Calculated properties

| formula | space group | case | method | remark | result |
|---|---|---|---|---|---|
| a-AlF₃ | - | reaction Al(CH3)* + F* + CH4(g) → Al(CH3)2* + HF(g) at a top Al atom (originally bonded to 5 F), 1.39 nm² surface cell | ωB97M-V//r2SCAN+rVV10 | not checked against measurements; a state may be metastable; one site of one small amorphous model | ΔE_rxn for the ligand-uptake step 2.97 eV |
| a free-standing (111) film of 5 cation layers cut from monoclinic (P21/c) Hf0.5Zr0.5O2 | - | Hf and Zr in alternate planes, with 2 H2O taken up on each face per 49 Å² cell | one-shot HSE06 on r2SCAN+rVV10 orbitals and geometries | not checked against measurements; sensitive to the arrangement of H | IE shift vs. bare film (from bulk Ev, avg. of both faces) -0.42 eV |
| (In, F) co-substituted perovskite SrTiO₃ (1 In on Ti sites and 1 F on O sites per 8 formula units) | - | most favorable arrangement found, cell and ions relaxed, space group P1, referred to pseudo-cubic axes a ≤ b ≤ c | r2SCAN+rVV10 | not checked against measurements; the cell is polar, so this may be a frozen ferroelectric's response; omits the quantum motion that keeps real SrTiO3 non-polar; includes local shifts around the defects | point-charge polarization with formal ionic charges 12.2 μC/cm2 |
| vapor-phase elimination of atomic Br from TiClBr₃ to give TiClBr₂ | - | - | r2SCAN-D4//ωB97X-D3(BJ) | not checked against measurements | bond cleavage energy at 0 K 3.52 eV |
| Cl-passivated Si(001)-(2×1) with +3.0% biaxial in-plane strain | - | reaction H(g) + Cl* → HCl(g) (abstraction by a radical) at a surface Si atom, 2.51 nm² surface cell | r2SCAN+rVV10 | this method missed its lab check on barriers | activation energy with respect to the adsorbed reactant 0.25 eV; ETS − E(separated reactants) 0.18 eV; backward barrier from the adsorbed products 0.77 eV; overall energy barrier including desorption (largest rise from any state to a later one) 0.25 eV |
| amorphous HfO2 with 6.7 OH per nm² | - | reaction O-H* + butanal → O-(butanal·H)*, 1.19 nm² cell, gas at 10 Pa | transition-state theory on ωB97M-V//r2SCAN+rVV10 | r2SCAN+rVV10 missed its lab check on sticking probabilities; includes a surface proton's move; one patch of a glass that a learned potential made; other bonds change too; the product can fall back, so it assumes a further step that takes 1 s; with estimated vibrations | log10 of the net rate per site in s⁻¹ at 150 °C, ignoring competing reactions -8.1; log10 of the net rate per site in s⁻¹ at 250 °C, ignoring competing reactions -8.6; log10 of the net rate per site in s⁻¹ at 350 °C, ignoring competing reactions -9.4; log10 of the net rate per site in s⁻¹ at 450 °C, ignoring competing reactions -10.0 |
| TiO₂:Al,Mo (rutile, 2 Al_Ti + 1 Mo_Ti in 8 f.u.) | - | lowest-energy configuration found, relaxed at zero stress, space group Imm2, ideal rutile axes a ≤ b, single domain, clamped, 0 K | DFT (PBEsol) | the same calculation in r2SCAN+rVV10 missed its lab check; the cell is polar, so this may be a frozen ferroelectric's response; undoped rutile TiO2 comes out much too soft | ΔD/(ε0 ΔE) along c between E = ±1 MV/cm 51.2; c-axis induced polarization at E = 1 MV/cm 4.45 μC/cm2; stored energy density at 1 MV/cm along the c axis 2.22 J/cm³ |
| cubic iridium | #225 | vanadium on the iridium sublattice at the γus configuration for (111) slip by 1/6[11-2] | RPBE on r2SCAN geometries | not checked against measurements | ΔE_seg (site adjacent to the fault plane, nearest position, negative = segregation favored) 0.094 eV; minimum segregation energy among sites near the fault, negative if attractive -0.144 eV |
| V–Br pair (neutral atoms, isolated) | - | minimum-energy electronic state among those found | scalar-relativistic r2SCAN | - | highest occupied molecular orbital energy at a separation of 0.6 Å -3.91 eV; highest occupied molecular orbital energy at a separation of 0.7 Å -3.41 eV; highest occupied molecular orbital energy at a separation of 0.8 Å -3.54 eV; highest occupied molecular orbital energy at a separation of 0.9 Å -4.03 eV; highest occupied molecular orbital energy at a separation of 1 Å -4.21 eV; highest occupied molecular orbital energy at a separation of 1.1 Å -4.44 eV |
| amorphous mixed oxide of indium, gallium and zinc in the atomic proportions 4:1:1 | - | In atom (with a share of the trapped electrons; neighbours O at 2.15, 2.18, 2.19 and 2.28 Å; nearest metal In at 2.81 Å; 3.21 Å from the defect) at interstitial H (charge -1; as a hydroxyl; nearest metals Ga at 2.3 Å, In at 2.4 Å, In at 2.6 Å, Zn at 2.7 Å and In at 2.7 Å) | HSE06 on r2SCAN geometries | such values missed their lab check, which had only other elements; a learned potential made the glass; metals trap two of the electrons, and in HSE06 such forms are almost never as stable as charge +1 | ¹¹⁵In nuclear quadrupole coupling constant (C_Q) -252 MHz; EFG asymmetry parameter η 0.59 |
| a-SiO₂ with 4.1 OH/nm² | - | reaction O-H* + O-InMe2* → (O)2InMe* + CH4 (later ligand exchange; following O-H* + InMe3 → O-InMe2* + CH4; the grafted In is bonded to one O of the surface), 1.45 nm² surface cell | rev-vdW-DF2//r2SCAN+rVV10 | not checked against measurements; includes a rearrangement after desorption; one patch of a glass that a learned potential made | E_des of the gaseous product -0.16 eV |
| monoclinic Pd₃Bi₂S₂ (palladium bismuth sulfide) | #12 | r2SCAN-relaxed structure, c < b < a | r2SCAN + Boltzmann transport with a constant mean free path | this method missed its lab check; the bands' parts of the mean Hall coefficient nearly cancel, so unequal scattering could change even its sign; so anisotropic that a polycrystal's value can lie far from the mean | apparent carrier concentration from the magnitude of the mean Hall coefficient at 295 K 4.57 ×10²² cm⁻³; Hall mobility per nm of mean free path at 295 K 0.555 cm2/V·s |
| low-density amorphous structure of InGaZnO₄ at 4.75 grams per cubic centimetre | - | In atom (neighbours O at 2.09, 2.16, 2.19 and 2.27 Å; H at 1.79 Å; nearest metal Ga at 2.99 Å; 1.79 Å from the defect) at an O vacancy holding two H (charge 0; as two H on metals; the missing O was bonded to 2 In, 1 Ga and 1 Zn; nearest metals In at 2.0 Å, Ga at 2.3 Å, In at 2.5 Å, Zn at 2.5 Å and Zn at 3.4 Å) | LAK ΔSCF on r2SCAN geometries | not checked against measurements; a learned potential made the glass | In 3d core-level shift (CLS) from the mean In binding energy in the pristine film 0.29 eV |
| electron-impact fragmentation of C₄F₁₀ gas into a rearranged CF₃CFCF₂CF₃⁺ cation and the atomic anion F⁻ | - | parent molecule: decafluorobutane | r2SCAN-D4//ωB97X-D3(BJ) | not checked against measurements | 0 K thermochemical limit for the reaction 10.95 eV |
| Al₂SiO₅ (amorphous) | - | reaction Si-O + H2O → Si-OH + H-O of one molecule with one Si-O bond, single typical site: bond length 1.61 Å, Si under attack with 4 O neighbors, departing O with 2 Si neighbors and a bond angle of 144° | r2SCAN+rVV10 | this method missed its lab check on reaction energies; a learned potential made the glass; the search is unsure in glasses with a metal | ΔG of reaction at 25 °C, 1 bar per gas 0.84 eV; ΔG of reaction at 400 °C, 1 bar per gas 1.46 eV; ΔG of reaction at 900 °C, 1 bar per gas 2.25 eV |
| surface reaction Rh(CH₂CHCHCH₂)_ads → Rh(CH₂CHCCH₂)_ads + H_ads on single-crystal Rh(111) | - | - | harmonic transition-state theory on r2SCAN+rVV10//rev-vdW-DF2 | the same calculation in rev-vdW-DF2 missed its lab check on barriers; the slab's lower magnetic state isn't used | log₁₀ of the forward rate constant kf (s⁻¹) at 200 °C 7.9; log₁₀ of the forward rate constant kf (s⁻¹) at 300 °C 8.8; log₁₀ of the forward rate constant kf (s⁻¹) at 400 °C 9.4; log10 kb (s⁻¹ per site, unit coverages) at 300 °C 6.1 |
| SiI₃OH/MoSi₂(110) (tetragonal phase, Mo/Si-terminated) | - | - | rev-vdW-DF2 | - | vibrational zero-point energy change accompanying adsorption 0 eV; Bader charge on the adsorbate (net) -0.60 e; work function change upon adsorption at one adsorbate per 1.25 nm² 0.11 eV; highest adsorbate normal-mode frequency (harmonic approximation) 3689 cm-1 |
| NH₂/OH/NH-terminated amorphous Si₂N₂O (1.7, 3.4 and 3.4 groups/nm², respectively) | - | MoO2Cl2 adsorbed on a full inhibitor layer of (dimethylamino)trimethylsilane (bound by SiMe3(NMe2) + H* → SiC3H9* + C2H7N; 2.5 per nm²), less one molecule per cell,, 1.18 nm² supercell | r2SCAN+rVV10 | one patch of a glass that a learned potential made; the slab has a lower form | minimum O(molecule)–H(surface) distance 2.12 angstrom; minimum Mo(molecule)–O(surface) distance 2.48 angstrom; minimum Mo(molecule)–N(surface) distance 2.28 angstrom; z(Mo, precursor) − z(top heavy atom, undisturbed layer) -2.1 angstrom; Bader net charge of the adsorbate -0.26 e |
| hydroxylated α-Al₂O₃ (0001) facet with bridge-bonded OH at a surface concentration of 15.3/nm² | - | F atom (bonded to W) of intact adsorbed WF6, at a coverage of 0.73/nm² | PBEsol ΔSCF on r2SCAN+rVV10 geometries | not checked against measurements; a bond of the surface opens; less sure, as electrons probably drifted into a level that the hole pulls down | F 1s binding energy shift relative to F bonded to W in gas-phase WF₆ -3.45 eV |
| 4H-SiC | P63mc | Al on Si's site, 4H polytype, charge 0, spin 1/2, on the hexagonal site of Si, about C1 symmetry, nucleus: C with 3 Si at 1.85 to 1.86 Å and 1 Al at 1.99 Å, 3.23 Å from the atom with the most spin | hybrid DFT (HSE06) | the cell is far too small for this state; sensitive to the k-mesh | isotropic ¹³C hyperfine coupling constant 6.27 MHz; dipolar ¹³C hyperfine coupling constant T (A∥ = a_iso + 2T) 8.64 MHz; atomic spin population (Voronoi partitioning) 0.081 electrons; s-projected spin magnetization within the atom's PAW sphere 0.002 electrons; atomic p spin population ρp (PAW sphere) 0.048 electrons |
| reaction Ru(EtCp)2(g) + [Al(CH3)2Cl]2(g) → RuAl(s) + Al(CH3)Cl2(g) + 2.12 cyclo[C(CHCH3)CHCHCHCH](g) + 7/10 H2(g) + 2.16 CH4(g) | - | - | r2SCAN+rVV10//rev-vdW-DF2 | this method missed its lab check, putting depositions too far uphill | reaction energy (electronic) 2.00 eV; ΔG_rxn (200 °C, each gas at 1 bar) -1.06 eV; ΔG_rxn (300 °C, each gas at 1 bar) -1.63 eV; ΔG_rxn (400 °C, each gas at 1 bar) -2.20 eV |
| isolated Ru adatom on Ru(0001) with 0.25 ML of W substituted into the surface layer | - | - | transition-state theory on RPBE with r2SCAN+rVV10's prefactor | not checked against measurements; the added element's arrangement is assumed | rate constant k_hop(25 °C) per path, easiest direction 38 s⁻¹; rate constant k_hop(100 °C) per path, easiest direction 6200 s⁻¹; rate constant k_hop(250 °C) per path, easiest direction 2.1e+06 s⁻¹; rate constant k_hop(400 °C) per path, easiest direction 5.2e+07 s⁻¹ |
| bare AlN(10-10) | - | band of the Si-N stretch of N bonded to three Al and Si (mixed with the skeletal bend at Al bonded to four N; one mode per cell) at the reacting site after the step SiMe3(NMe2) → SiMe3* + NMe2*, cell area 0.9 nm² | DFT (PBEsol) | not checked against measurements; the product may have lower forms | surface-normal component of the infrared intensity per cell 42 km/mol |
| amorphous Si3N4 with 4.3 NH2 and 4.3 NH per nm² | - | reaction N-H* + Hf(OtBu)4 → N-Hf(OtBu)3* + tBuOH (Hf(OtBu)4 = tetrakis(tert-butoxo)hafnium) at a full inhibitor layer of butanal (bound by butanal → C4H8O*; 0.9 per nm²), 1.16 nm² cell | ωB97M-V//r2SCAN+rVV10 | not checked against measurements; its edge-sharing tetrahedra may be unusually reactive; one patch of a glass that a learned potential made; the slab has a lower form | energy of the adsorbed products relative to the separated reactants -1.59 eV |
| gas-phase reaction Rh(MeCp)(chd) → Rh(MeCp) + chd | - | chd: 1,3-cyclohexadiene | PBE0-D3(BJ) | not checked against measurements | reaction enthalpy at 298 K 332.0 kJ mol⁻¹; reaction entropy ΔS at T = 298 K and p = 1 bar 212 J/(mol K) |
| reaction Ru(tmm)* → Ru(CH2C(CH)CH2)* + H* on Ru/Si-terminated CsCl-type RuSi(110) | - | tmm: trimethylenemethane | r2SCAN+rVV10//rev-vdW-DF2 | this method puts whole depositions too far uphill | reaction energy for separately adsorbed reactants and products 0.31 eV |
| one Au atom on free-standing monolayer h-BN with a single B vacancy, at 6% biaxial tension | - | transition state for permeation through the layer | r2SCAN+rVV10 | - | atom–sheet distance, measured from the sheet's mid-plane 0.49 angstrom; net atomic charge of Au from Bader analysis 0.79 e; μ_Au (Hirshfeld) 0.00 μB; total magnetisation 0 μB; nearest-neighbour Au–N distance 1.96 angstrom; distortion energy of the sheet 0.53 eV |
| Si-site-doped SiGe (F-43m) with 7.3×10²⁰ B atoms per cm³ (3.12% of that sublattice) | - | periodically doped ordered alloy, neutral impurities, r2SCAN cell parameters from before doping, excluding SOC | LAK on r2SCAN geometries | the same calculation in HSE06 missed its lab check | hole Drude effective mass 0.335 mₑ; ħω_p 1.74 eV |
| Si–Ag pair (neutral atoms, isolated) | - | state: lowest found, energy reference: free atoms | scalar-relativistic LDA | not checked against measurements | E_int at R = 0.5 Å 1220.0 eV; E_int at R = 0.6 Å 697.7 eV; E_int at R = 0.7 Å 425.8 eV; E_int at R = 0.8 Å 268.0 eV; E_int at R = 0.9 Å 163.8 eV; E_int at R = 1 Å 99.43 eV |
| gaseous IrF3(NH2) | - | name: amidotrifluoroiridium | PBE0-D3(BJ)//ωB97X-D3(BJ) | not checked against measurements; a ground state's spin is unsure | ionization energy (adiabatic) 10.21 eV |
| half-Heusler NiMgSb | - | - | r2SCAN+SOC | not checked against measurements | squared free-carrier (Drude) plasma energy 33.2 eV² |
| aqueous acid–base equilibrium C₃H₈NO₂S⁺ ⇌ H⁺ + C₃H₇NO₂S | - | ligand, in any protonation state: L-cysteinate | PBE0-D3(BJ)/SMD//B3LYP-D4 with 12 explicit outer waters | the method's mean absolute error on like measurements is 1.6 log units | ionisation constant pKa at 25 °C 1.1 |